Simulation summary

cubic SiP2O7 in Pa-3 by vdW-DF2 -> length of lattice vector a 7.761 Å; vs experiment: a = 7.48 Å (K6_1 type)
rock-salt CaTe in Fm-3m by DFT (LDA) -> length of lattice vector a 6.213 Å; vs experiment: a = 6.358 Å (cubic)
rock-salt NbC in Fm-3m by DFT-PBEsol -> bulk modulus B 322 GPa; vs experiment: bulk modulus = 307 GPa (initial value from lattice parameter compression, shock-based marker pressure scale, high-pressure X-ray diffraction)
triclinic K2Au2SnS4 in P-1 by HSE06, corrected for spin-orbit coupling (remark: it relaxed far from the starting structure) -> theoretical band gap 3.0 eV; vs experiment: band gap = 2.78 eV